transition-state theory on r²SCAN+rVV10 gives the reaction O-H* + HfCpCl3 → O-HfCl3* + CpH (HfCpCl3 = trichloro(cyclopentadienyl)hafnium) at a full inhibitor layer of butanethiol (bound by BuSH + OH* → C4H9S* + H2O; 3.3 per nm²) on amorphous HfO2 with 6.7 OH per nm² (1.19 nm² cell, gas at 10 Pa) (remark: not checked against measurements; a surface atom is drawn up, over an unknown barrier; an unconfirmed saddle; one patch of a glass that a learned potential made; the separated products may be too high; with estimated vibrations) a log10 of the net rate per site in s⁻¹, ignoring competing reactions (150 °C) of -12.9, a log10 of the net rate per site in s⁻¹, ignoring competing reactions (250 °C) of -9.9 and a log10 of the net rate per site in s⁻¹, ignoring competing reactions (350 °C) of -8.6.
transition-state theory on r²SCAN+rVV10 gives the reaction CCTBA → Co2(CO)6* + C6H10* (CCTBA = dicobalt hexacarbonyl tert-butylacetylene) at a full inhibitor layer of butanethiol (bound by BuSH → C4H9S* + ½ H2; 5.6 per nm²) on clean TiN(100) (supercell area 1.78 nm², p_gas = 10 Pa) (remark: not checked against measurements; a structure isn't fully relaxed; a surface atom is drawn up, over an unknown barrier; from a constrained structure, not a true saddle; its electronic state is in doubt; the final products' energy is unknown; the reference layer relaxed to a lower form; with estimated vibrations) a log10 of the net rate per site in s⁻¹, ignoring competing reactions (150 °C) of -78.3, a log10 of the net rate per site in s⁻¹, ignoring competing reactions (250 °C) of -63.7 and a log10 of the net rate per site in s⁻¹, ignoring competing reactions (350 °C) of -53.8.
transition-state theory on rev-vdW-DF2//r²SCAN+rVV10 gives the reaction [C3H5O]* + MoCl5 → Cl* + [C3H5O]MoCl4 at a full inhibitor layer of acetone (bound by acetone → C3H5O* + ½ H2; 4.7 per nm²) on pristine W(110) (supercell area 1.48 nm², p_gas = 10 Pa) (remark: not checked against measurements; each molecule is taken to wait as the bound ion; from a constrained structure, not a true saddle; the adsorbed precursor is ionized, so this holds only at about one per cell; the top may be a constrained point on the way into the layer; with estimated vibrations) a log10 of the net rate per site in s⁻¹, ignoring competing reactions (250 °C) of -1.3, a log10 of the net rate per site in s⁻¹, ignoring competing reactions (400 °C) of -0.6 and a log10 of the net rate per site in s⁻¹, ignoring competing reactions (550 °C) of -0.6.
transition-state theory on optB88-vdW//r²SCAN+rVV10 predicts that the reaction O-H* + Si(nBu)(OH)3 → O-Si(nBu)(OH)2* + H2O (Si(nBu)(OH)3 = butyltrihydroxysilane) on methylated amorphous SiO2 (a model of SiOCH), with 2.8 Si-CH3 and 1.4 OH per nm² (1.45 nm² cell, gas at 10 Pa) (remark: r2SCAN+rVV10 missed its lab check on sticking probabilities; one patch of a glass that a learned potential made; the slab may have a lower form) has a log10 of the net rate per site in s⁻¹, ignoring competing reactions (150 °C) of -5.9, a log10 of the net rate per site in s⁻¹, ignoring competing reactions (250 °C) of -5.5, a log10 of the net rate per site in s⁻¹, ignoring competing reactions (350 °C) of -5.2 and a log10 of the net rate per site in s⁻¹, ignoring competing reactions (450 °C) of -5.0.
transition-state theory on r²SCAN+rVV10 predicts that H2O adsorbed on a full inhibitor layer of benzenethiol (bound by PhSH → C6H5S* + ½ H2; 5.4 per nm²) on bare Cu(111) (1.48 nm² cell, gas at 10 Pa) (remark: this method missed its lab check on layers' densities and losses; includes a rearrangement of the surface) has a log10 of the equilibrium fractional coverage by the intact molecule, ignoring reactions (250 °C) of -12.0.
transition-state theory on rev-vdW-DF2//r²SCAN+rVV10 predicts that tricarbonyl(trimethylenemethane)ruthenium adsorbed on a full inhibitor layer of (dimethylamino)trimethylsilane (bound by SiMe3(NMe2) → SiC5H14N* + ½ H2; 1.9 per nm²) on bare Ru(0001) (1.57 nm² cell, gas at 10 Pa) (remark: not checked against measurements; it binds more strongly between the inhibitors; with estimated vibrations) has a log10 of the equilibrium fractional coverage by the intact molecule, ignoring reactions (250 °C) of -11.3.